formula & system & method & remark & C_Q(¹⁷O) [MHz] \\
\hline
amorphous mixed oxide of indium, gallium and zinc in the atomic proportions 3:2:1 & O atom (bonded to 2 In, 1 Ga and 1 Zn at 1.89 to 2.21 Å), defect-free, quenched sample 7 & LAK on r2SCAN geometries & such values missed their lab check; a learned potential made the glass & -1.95 \\
amorphous In-Ga oxide (In:Ga = 2:1) & O atom (bonded to 3 In and 1 Ga; 3.49 Å from the defect) at interstitial H (charge -1; as a hydroxyl; nearest metals Ga at 2.4 Å, In at 2.5 Å, In at 2.7 Å, In at 2.7 Å and In at 2.8 Å) & LAK on r2SCAN geometries & such values missed their lab check; a learned potential made the glass; metals trap two of the electrons, and in HSE06 such forms are almost never as stable as charge +1; the sign means little, as η is near 1 & 1.35 \\